Task: estimate the r2SCAN+rVV10 result for charge-compensated wurtzite Ga0.75Sc0.25N with 4.17% of the cation sites and 4.17% of the N sites vacant (0 GPa, one Ga34Sc12N46 quasirandom supercell, spatially uniform +P to −P switching through P6_3/mmc) (remark: includes an atom's hop to another site).
Answer: volume per cation site (at the transition state) 22.84 Å³, c/a ratio (at the transition state) 1.336 and theoretical band gap (at the transition state) 0.92 eV

Q: What does rev-vdW-DF2 give for the surface reaction CHC(C)O_ads → CCO_ads + CH_ads over Cu(111) (remark: not checked against measurements)?
A: The reaction energy (each species adsorbed separately) is -0.78 eV.

Task: estimate the PBEsol ΔSCF on r2SCAN+rVV10 geometries result for a surface Ni atom (bonded to 4 Si, and to Cl of the adsorbate; 0.2 Å above the adsorbate-free surface's top heavy atom) beside reacted SiMeCl3 (split into CH3Cl2Si (on Ni and Si) and Cl (on Si)) on bare NiSi(010), in the setting Pnma, whose b is the shortest axis (coverage 0.89 per nm²) (remark: its lab check passed, but had no case like this; the thin slab distorts; the surface is metastable, as it has a lower form; other products may be lower).
Answer: core-level Ni 2p3/2 binding-energy shift (relative to the substrate's own line) -0.86 eV

Q: What does hybrid DFT (HSE06) give for Co_La in hexagonal La2O3 (P-3m1) (energetically preferred configuration in each charge state) (remark: the supercell may bias an open shell's anisotropy; not checked against measurements)?
A: The lowest principal value of the elastic dipole (positive if it expands the crystal) (charge 0) is -7.7 eV, the middle principal value of the elastic dipole (positive if it expands the crystal) (charge 0) is -6.8 eV and the highest principal value of the elastic dipole (positive if it expands the crystal) (charge 0) is 1.9 eV.

Task: estimate the transition-state theory on r2SCAN+rVV10 result for the reaction HfCl4 → HfCl3* + Cl* at a full inhibitor layer of (dimethylamino)trimethylsilane (bound by SiMe3(NMe2) + H* → SiC3H9* + C2H7N; 2.5 per nm²) on amorphous HfO2 with 6.7 OH/nm² (surface cell area 1.19 nm², p = 10 Pa) (remark: not checked against measurements; a higher saddle may lie on the way; from a constrained structure, not a true saddle; one patch of a glass that a learned potential made; with estimated vibrations).
Answer: Arrhenius activation energy of the reaction from the adsorbed state (250 °C) 0.36 eV, log10 of the prefactor of the reaction from the adsorbed state in s⁻¹ (250 °C) 13.4, log10 of the rate constant of the reaction from the adsorbed state in s⁻¹ (250 °C) 9.9, log10 of the reverse rate constant in s⁻¹ (250 °C) 7.5 and log10 of the forward rate per site in s⁻¹, ignoring the reverse reaction (250 °C) 4.1

Task: estimate the PBE0-D3(BJ)//ωB97X-D3(BJ) result for the abstraction reaction NbCl5 + H → NbCl4 + HCl in the gas phase (remark: the same calculation in ωB97M-V missed its lab check on activation energies).
Answer: activation enthalpy at 298 K (from separated reactants, doublet path) 0.4 kJ/mol

Q: What does r2SCAN-D4//ωB97X-D3(BJ) give for gaseous HfCl(NH2)2 (name: diamidochlorohafnium) (remark: not checked against measurements)?
A: The vertical ionization energy is 6.70 eV, the adiabatic ionization energy is 6.47 eV, the vertical electron affinity is 0.27 eV, the adiabatic electron affinity is 0.39 eV and the anion vertical detachment energy is 0.53 eV.

Task: estimate the CCSD(T)//ωB97X-D3(BJ) result for the gas-phase DI process e⁻ + HfF3(OH) → 2e⁻ + HfF3⁺ + OH (remark: not checked against measurements).
Answer: thermochemical threshold energy at 0 K 13.85 eV

Q: What does DLPNO-CCSD(T)/CBS//B3LYP-D4 plus ωB97M-V/SMD solvation give for the aqueous cleavage of the Si-N bond of Si(OH)2-NH in the ring Si(OH)2NH(SiH2NH) (a cluster model of silicon nitride) by water (associative reaction in pure water with 3 more waters included explicitly) (remark: this method missed its lab check; the change with temperature is unreliable; ωB97M-V's Si-N barriers are far below those from measured etch rates)?
A: The log10 of the Eyring rate per bond in s⁻¹ (80 °C, in pure water) is 4.0 and the log10 of the Eyring rate per bond in s⁻¹ (160 °C, in pure water) is 3.9.

Task: estimate the r2SCAN+rVV10 with PBEsol's Born charges and ε∞ result for perovskite-type BaTiO3 in which tin replaces 7 of the titanium atoms in 8 formula units (one quasi-random cell, stress-free, space group Pm-3m, pseudocubic axes a ≤ b ≤ c, single domain at 0 K and fixed strain) (remark: this method missed its lab check).
Answer: mean static permittivity 23.6, static permittivity along a 23.6, static permittivity along b 23.6 and static permittivity along c 23.6

Q: What does DD-PBE0 on HSE06 geometries give for Fe_Ti in anatase TiO2 (I41/amd) (charge +1, spin 3/2, about D2d symmetry, nucleus: Fe with 6 O at 1.85 to 1.86 Å, part of the defect and with the most spin) (remark: transition-metal guests' couplings missed their lab check; a lower, rearranged state exists; the orbital term is left out, and may be large)?
A: The isotropic ⁵⁷Fe hyperfine coupling a is -14.9 MHz and the axial ⁵⁷Fe hyperfine coupling b (A∥ = a + 2b) is 0.03 MHz.

Q: What does DFT (r2SCAN) give for a-SiOₓ, x = 1.5, with a single La interstitial (net charge +3, mean of per-cell minimum-energy sites) (remark: the glass is a bond-switching model)?
A: The net spin moment is 0 μB.

Q: What does r2SCAN+rVV10 give for the etch step *Al + *F → AlF(g) (the Al is an adatom, and takes F from the terrace) on F-covered NiAl(110) (1.1 F/nm² on the terrace) (periodic surface cell, 0.92 nm² in area) (remark: not checked against measurements; another form of the site takes a further ligand with no barrier)?
A: The reaction energy (to the separated products) is 1.20 eV and the reaction energy (to the adsorbed products, before desorption) is -1.51 eV.

Q: What does harmonic transition-state theory on RPBE//rev-vdW-DF2 give for the formation of Ti(CH2)(CH3)* and an adsorbed hydrogen atom from Ti(CH3)2* on silicon-terminated C49-type TiSi2(021) (Miller indices for a < c < b) (remark: the barrier may be far too high, as the path may not begin at the reactant's lowest pose)?
A: The log10 of the backward rate constant in s⁻¹ (300 °C, per site at unit coverages) is 4.3.

Q: What does r2SCAN+rVV10 give for a free-standing (110) film of 5 cation layers cut from zinc blende (F-43m) AlN (indexed on a 4.4 × 4.4 × 4.4 Å cell, bare) (remark: this method missed its lab check)?
A: The change from the bulk in the spacing between cation layers 1 and 2 (counted from the surface, mean of both faces) is -15.1 % and the change from the bulk in the spacing between cation layers 2 and 3 (counted from the surface, mean of both faces) is 2.9 %.

Q: What does HSE06 ΔSCF give for an O atom (bonded to 2 Si at 1.62 to 1.65 Å with an angle of 153°; 3.1 Å from the defect's centre; 0.9 Å into the amorphous SiO2 from the interface) at an N dangling bond (backed by two Si) with S in place of the N (charge 0; 2.1 Å into the amorphous SiO2 from the interface) in a stack of nitrided Si(001)/SiO2 stack (remark: atoms' shifts narrowly missed their lab check; one small model of the interface)?
A: The core-level O 1s binding-energy shift (relative to the same atom without the defect) is 0.13 eV.

Q: What does RPBE on r2SCAN+rVV10 geometries give for a single Al atom on unsupported pristine single-layer graphene at 2% equibiaxial tensile strain (remark: the same calculation in r2SCAN+rVV10 missed its lab check; may not be converged)?
A: The binding energy (at its deepest site, against the free atom, positive if bound) is 0.82 eV and the energy relative to the free atom (at the transition state for passing through) is 7.50 eV.

Q: What does r2SCAN+rVV10 with PBEsol's Born charges and ε∞ give for perovskite-type LaScO3 (space group Pnma, unstressed, pseudo-cubic axes ordered a ≤ b ≤ c, fixed-strain monodomain response at 0 K)?
A: The static permittivity along a is 29.8, the static permittivity along b is 29.7 and the static permittivity along c is 29.7.

Q: What does r2SCAN-D4//ωB97X-D3(BJ) give for gaseous LaCl3 (name: lanthanum trichloride) (remark: not checked against measurements)?
A: The adiabatic ionization energy is 9.87 eV, the vertical electron affinity is 1.42 eV, the adiabatic electron affinity is 1.49 eV and the anion vertical detachment energy is 1.62 eV.

Q: What does r2SCAN+rVV10 give for non-polar orthorhombic (Pbcn) HfO2 with Si on 6.25% of the cation sites and uncompensated vacancies on 1.56% of the O sites (stress-free, one quasi-random Hf30Si2O63 cell) (remark: not checked against measurements)?
A: The energy relative to the polar Pca21 phase is 48.8 meV per formula unit.

Q: What does r2SCAN+rVV10 give for scandium-doped zinc blende AlN, 25 at.% on the cation sublattice (relaxed lattice parameters and positions (zero stress), one Al36Sc12N48 SQS, no configurational averaging) (remark: not checked against measurements)?
A: The energy relative to the wurtzite phase is 99.8 meV per formula unit.

Task: estimate the r2SCAN ΔSCF on r2SCAN+rVV10 geometries result for a C atom (in CH3; bonded to 3 H, and to 3 Ru of the surface) of reacted SiMe3F (split into C2H6FSi (on Ru) and CH3 (on Ru)) on bare Ru(0001) (coverage 0.99 per nm²) (remark: its lab check passed, but had no case like this; other products may be lower).
Answer: core-level C 1s binding energy (from the Fermi level, calibrated to one measured line) 284.54 eV

Q: What does PBEsol on HSE06 geometries give for C_O in tetragonal rutile SnO2 (charge -1, spin 1/2, about C2v symmetry, nucleus: O with 3 Sn at 1.99 to 2.12 Å, 2.72 Å from the atom with the most spin)?
A: The isotropic ¹⁷O hyperfine coupling a is 6.91 MHz, the axial ¹⁷O hyperfine coupling b (A∥ = a + 2b) is -1.89 MHz, the quadrupole coupling eQVzz/h of ¹⁷O is 5.67 MHz and the net spin on the atom (in its Voronoi cell) is 0.006 electrons.

Q: What does RPBE//r2SCAN+rVV10 give for the reaction O-AlMe(OiPr)* + O3 → O-Al(OiPr)(OOOMe)* (oxidant's insertion; following O-H* + AlMe2(OiPr) → O-AlMe(OiPr)* + CH4; the grafted Al is bonded to one O and one OH of the surface) on α-cristobalite SiO2(101) with 4.9 single Si-OH groups per nm² (slab model with a 1.63 nm² lateral cell) (remark: not checked against measurements; a barrierless path may exist; a lower path may exist; one determinant describes ozone poorly)?
A: The activation barrier (from the adsorbed state) is 0.04 eV, the transition-state energy (relative to the separated reactants) is 0.26 eV, the reverse barrier is 2.76 eV and the overall barrier (largest rise from any state to a later one) is 0.26 eV.

Task: estimate the optB88-vdW//r2SCAN+rVV10 result for (dimethylamino)trimethylsilane adsorbed on Si(100)-(2×1):Cl with one Cl per dimer atom (1.18 nm² of surface per supercell) (remark: not checked against measurements).
Answer: molecular adsorption energy (negative if bound) -0.63 eV

Q: What does DFT (r2SCAN) give for substitutional F on the O site in amorphous Ga-Zn-O (Ga:Zn = 5:1) (O site originally coordinated by two Ga (1.80, 1.83 Å) and one Zn (2.03 Å), Fermi level at the CBM, referenced to ½F2 and ½O2) (remark: a learned potential made the glass; not checked against measurements; one site in one model; the ion has left its site, so it's more like an interstitial near a neutral vacancy)?
A: The formation energy (charge -1) is 0.09 eV.

Q: What does DFT (r2SCAN) give for an O atom (bonded to 2 In and 1 Zn; 3.32 Å from the defect) at an O vacancy holding one H (charge -1; as H on metal; the missing O was bonded to 3 In; nearest metals In at 2.0 Å, In at 2.0 Å, In at 2.2 Å, In at 3.3 Å and In at 3.8 Å) in amorphous In-Zn oxide (In:Zn = 2:1) (remark: not checked against measurements; a learned potential made the glass; the structure isn't a minimum in HSE06; it may ionize in a larger cell; metals trap two of the electrons, and in HSE06 such forms are almost never as stable as charge +1; includes a lasting rearrangement of the glass; without the cell's charged background, about 0.2 eV higher per unit of positive charge; with the core hole its sign may differ)?
A: The initial-state O 1s binding-energy shift (relative to its element's mean in the defect-free film) is -0.63 eV and the initial-state O 1s binding-energy shift (relative to the same atom without the defect) is -0.18 eV.

Q: What does B2GP-PLYP-D3(BJ)//ωB97X-D3(BJ) give for the gas-phase dissociative ionization e⁻ + BMe2Br → BMe2 + Br⁺ + 2 e⁻ (remark: not checked against measurements)?
A: The thermochemical threshold energy at 0 K is 16.17 eV.

Q: What does LC-ωPBE-D3(BJ)/SMD//B3LYP-D4 give for the aqueous cleavage of the Si-C bond of Si(CH2SiH3)(OH)2-CH2SiH3 (a cluster model of SiC or SiCO) by water (helped by H2PO4⁻) (3 further explicit waters, etchant at 1 mol/L, dissociative path) (remark: this method missed its lab check)?
A: The Gibbs energy of the reactant complex relative to the separated reactants (25 °C) is 9.5 kJ/mol, the Gibbs energy of the first transition state relative to the separated reactants (Si-C breaks and 2 H transfers, 25 °C) is 150.8 kJ/mol, the Gibbs energy of the intermediate relative to the separated reactants (with the bond broken and nothing in its place, 25 °C) is 114.8 kJ/mol and the Gibbs energy of the product complex relative to the separated reactants (25 °C) is -72.0 kJ/mol.

Task: estimate the ωB97M-V/C-PCM//B3LYP-D4 result for the aqueous cleavage of the Si-O bond of Si(C3H7)(OH)2-OSiH3 (a cluster model of a low-k film or a silane's monolayer) by HF (microsolvated by 3 extra waters, 1 mol/L etchant, associative route) (remark: this method missed its lab check; in ωB97M-V/SMD it lies below a neighboring minimum, so is no barrier from that side).
Answer: Gibbs energy of the second transition state relative to the separated reactants (H transfer, 25 °C) 54.6 kJ/mol and Gibbs energy of the third transition state relative to the separated reactants (Si-O breaks, 25 °C) 43.3 kJ/mol

Task: estimate the ωB97M-V//r2SCAN+rVV10 result for the reaction Al(HCOO)* + F* + HCOOH(g) → Al(HCOO)2* + HF(g) at a top Al atom (originally bonded to 3 F and 3 O) on fluorinated (0001)-oriented alpha-phase Al2O3, fluorine areal density 10.2×10¹⁴ cm⁻² (for a reconstructed variant of the surface, lateral cell area 1.37 nm²) (remark: not checked against measurements; the starting site has a lower form; the surface has many rebuilt forms, and lower ones may exist).
Answer: reaction energy of the ligand's uptake -0.66 eV

Task: estimate the DFT (r2SCAN) result for H at a vacancy trap on the Al sublattice of IrAl (Pm-3m) (hydrogen with 2 Ir in its first coordination shell) (remark: the real crystal is probably full of vacancies, unlike this ideal one).
Answer: Bader charge of H -0.07 e and Bader volume of H 3.6 Å³